Computed values

pair of neutral B and Ti atoms in vacuum, lowest electronic state found, spin-unrestricted; scalar-relativistic r2SCAN; expectation value of S² (0.35 Å apart): 0.75; expectation value of S² (0.4 Å apart): 0.75; expectation value of S² (0.45 Å apart): 0.75; expectation value of S² (0.5 Å apart): 0.75; expectation value of S² (0.6 Å apart): 0.75; expectation value of S² (0.7 Å apart): 0.75
pair of neutral Li and Ti atoms in vacuum, lowest electronic state found, spin-unrestricted; scalar-relativistic r2SCAN; expectation value of S² (0.3 Å apart): 0.75; expectation value of S² (0.35 Å apart): 0.75; expectation value of S² (0.4 Å apart): 0.75; expectation value of S² (0.45 Å apart): 0.76; expectation value of S² (0.5 Å apart): 0.76; expectation value of S² (0.6 Å apart): 0.76
an isolated pair of neutral Se and Ru atoms, lowest electronic state found, spin-unrestricted; scalar-relativistic r2SCAN; expectation value of S² (0.3 Å apart): 3.01; expectation value of S² (0.35 Å apart): 0.00; expectation value of S² (0.4 Å apart): 0.00; expectation value of S² (0.45 Å apart): 0.00; expectation value of S² (0.5 Å apart): 2.01; expectation value of S² (0.6 Å apart): 2.01
pair of neutral Pd and Pt atoms in vacuum, lowest electronic state found, spin-unrestricted; scalar-relativistic r2SCAN; expectation value of S² (1.5 Å apart): 2.02; expectation value of S² (1.6 Å apart): 2.02; expectation value of S² (1.8 Å apart): 2.01; expectation value of S² (2 Å apart): 2.01; expectation value of S² (2.2 Å apart): 2.03
pair of neutral Be and P atoms in vacuum, lowest electronic state found, spin-unrestricted; scalar-relativistic r2SCAN; expectation value of S² (1.3 Å apart): 0.76; expectation value of S² (1.4 Å apart): 0.77; expectation value of S² (1.5 Å apart): 0.76; expectation value of S² (1.6 Å apart): 0.76; expectation value of S² (1.8 Å apart): 0.76
pair of neutral F and Si atoms in vacuum, lowest electronic state found, spin-unrestricted; scalar-relativistic r2SCAN; expectation value of S² (0.8 Å apart): 0.76; expectation value of S² (0.9 Å apart): 0.76; expectation value of S² (1 Å apart): 0.76; expectation value of S² (1.1 Å apart): 0.76; expectation value of S² (1.2 Å apart): 0.76; expectation value of S² (1.3 Å apart): 0.76
pair of neutral Li and S atoms in vacuum, lowest electronic state found, spin-unrestricted; scalar-relativistic r2SCAN; expectation value of S² (0.05 Å apart): 0.75; expectation value of S² (0.07 Å apart): 0.75; expectation value of S² (0.1 Å apart): 0.75; expectation value of S² (0.125 Å apart): 0.75; expectation value of S² (0.15 Å apart): 0.75; expectation value of S² (0.2 Å apart): 0.75
pair of neutral Ne and Ga atoms in vacuum, lowest electronic state found, spin-unrestricted; scalar-relativistic r2SCAN; expectation value of S² (1 Å apart): 0.76; expectation value of S² (1.1 Å apart): 0.76; expectation value of S² (1.2 Å apart): 0.76; expectation value of S² (1.3 Å apart): 0.76; expectation value of S² (1.4 Å apart): 0.76; expectation value of S² (1.5 Å apart): 0.76
pair of neutral O and Ga atoms in vacuum, lowest electronic state found, spin-unrestricted; scalar-relativistic r2SCAN; expectation value of S² (0.4 Å apart): 0.75; expectation value of S² (0.45 Å apart): 0.75; expectation value of S² (0.5 Å apart): 0.75; expectation value of S² (0.6 Å apart): 0.75; expectation value of S² (0.7 Å apart): 0.75; expectation value of S² (0.8 Å apart): 0.75
pair of neutral Kr and I atoms in vacuum, lowest electronic state found, spin-unrestricted; scalar-relativistic r2SCAN; expectation value of S² (3.5 Å apart): 0.75
an isolated pair of neutral Cd and Hg atoms, lowest electronic state found, spin-unrestricted; scalar-relativistic r2SCAN; expectation value of S² (0.4 Å apart): 0.00; expectation value of S² (0.45 Å apart): 0.19; expectation value of S² (0.5 Å apart): 2.01; expectation value of S² (0.6 Å apart): 2.01; expectation value of S² (0.7 Å apart): 2.01; expectation value of S² (0.8 Å apart): 2.01